Computed values

crystal	space group	functional	remark	energy of mixing ΔE_mix (reference states: RuN₂ and RuP₂, both in space group Pnnm) [meV/atom]
monoclinic Ru₂PN₃	No. 6	DFT-r2SCAN	doubtful	96.05